According to EAM (force field), the Fe-Ni compound Fe3Ni2 [Fmmm] has a lowest optical phonon at the zone centre (negative if imaginary) of -26.57 cm⁻¹. At the GFN1-xTB (tight binding) level, MoSSe [P-6m2] (P-6m2 order with 30% unlike pairs) (remark: doubtful: it relaxed to a cell whose proportions differ from the given one's by over 8%) shows a volume of 19 Å³ per atom. According to PBE, CaBe2Ge2-type SrPt2As2 has a density of states within about 0.2 eV of the Fermi level of 0.555 states/eV per atom. At the PBE+D3(BJ) level, TiReS2Te2 [P-6m2] shows a density of states within about 0.2 eV of the Fermi level of 0.910 states/eV per atom. At the PBE level, SiGe [P-3m1] shows a lowest optical phonon at the zone centre (negative if imaginary) of 78.23 cm⁻¹. According to PW91, the scandium gallium oxide Sc3GaO6 [R3] (on the lattice of In3GaO6) has a calculated band gap of 3.8 eV. According to rSCAN, Y4SbO4Cl [P2/m] (remark: doubtful: it includes the strain energy of another functional's geometry) has an energy of formation of -3.2 eV per atom. When ScAlO3 (orthorhombic perovskite, Pnma) is measured, the bulk modulus is 232 GPa (298 K). According to MACE-MPA-0 (machine-learned potential), ScAlO3 [Cm] has a bulk modulus of 158 GPa.